First-principles data

LDA+U gives Fe2O5Sr3 in Immm, No. 71 (at 4 GPa) a net magnetic moment of 0.8 μB/atom.
PET-OMat-S (machine-learned potential) gives C2MoN2Ru2W5 in C2, No. 5 a transverse speed of sound in a polycrystal of 3.018 km/s and an elastic Debye temperature of 434.4 K.
r2SCAN+D4 gives AlGa3PSb3 in Cm, No. 8 (+1% biaxial strain in the (010) plane) a volume of 27 Å³/atom.
DFT (PBEsol) predicts that FeIrPt2 in Pmmm, No. 47 (remark: not the ground state) has a bulk modulus of 271 GPa.
r2SCAN meta-GGA gives GaRhV6 in Pm-3, No. 200 a volume of 13 Å³/atom.
MS-PBEl predicts that Au2CrO2 in P-3m1, No. 164 (+1% biaxial strain in the (0001) plane, other dimensions held) (remark: doubtful: the k-mesh, or the interpolation on it, may be too coarse) has a net magnetic moment of 0.5 μB/atom.
LAK gives CsGeO6I in P312 a calculated band gap of 3.5 eV.
r2SCAN meta-GGA predicts that La2O6TiZn in R-3, No. 148 has a static dielectric constant of 69. Experimentally, La(Zn0.5Ti0.5)O3 (alloy, P21/c) has a static permittivity of 34 (ceramic, microwave frequency).
DFT-LDA predicts that AlC2Ti in P4/mmm, No. 123 has a lowest optical phonon at the zone centre (negative if imaginary) of 203.5 cm⁻¹.
SOGGA predicts that GeN2Na2 in I4/mmm, No. 139 (-0.75% biaxial strain in the (100) plane) (remark: without LO-TO splitting) has a highest zone-center phonon frequency of 963 cm-1.
DFT (PBEsol) gives NiSi3TiZr in Amm2, No. 38 a volume of 15 Å³/atom.
DFT (PBEsol) predicts that B3N4Ti in Pm, No. 6 has an elastic Debye temperature of 1131 K.
HSE03 predicts that HfZrMo2Si2 in Cm has a volume of 16 Å³/atom.
r2SCAN+SOC gives Mo2N in Pmmn, No. 59 a formation energy of -0.4 eV/atom. As measured, Mo2N (phase not stated) has a formation enthalpy of -19.5 kcal/mol (298 K).
optPBE-vdW gives Sn3Ge3SeSTe4 in Cm a formation energy of -0.3 eV/atom.
RS-DDH gives CN in Pnnm, No. 58 (+0.8% biaxial strain in the (010) plane) a calculated band gap of 5.4 eV.
SevenNet-l3i5 (machine-learned potential) gives Cs3Cu2P2Rb in Pm, No. 6 (remark: doubtful: it relaxed to a cell whose proportions differ from the given one's by over 8%) a volume of 33 Å³/atom.
DFT (PBEsol) gives Cr3Si-type Nb3Rh (remark: without LO-TO splitting) a highest zone-center phonon frequency of 286 cm-1.
HSE06 hybrid DFT gives Al2BaO4 in P6_322, No. 182 (+0.75% uniaxial strain along [1-100]) a lowest optical phonon at the zone centre (negative if imaginary) of 38.50 cm⁻¹.
DFT-LDA predicts that BaCa4Zn in P4/mmm, No. 123 has a density of states within about 0.4 eV of the Fermi level of 1.213 states/eV per atom.
MACE-MPA-0 (machine-learned potential) predicts that Ni5Zr in Cmmm, No. 65 has a volume of 12 Å³/atom.
HSE06 hybrid DFT gives NiSiTi in P4/nmm, No. 129 (on the lattice of ZrNiSi) a density of states within about 0.2 eV of the Fermi level of 0.355 states/eV per atom.
DFT (PBEsol) gives AsHf2Mg2P3 in Pm, No. 6 (at 1.5 GPa) a density of states within about 0.2 eV of the Fermi level of 0.183 states/eV per atom.
MACE-MPA-0 (machine-learned potential) gives Pb4Cd2Se3STe2 in Cm a volume of 29 Å³/atom.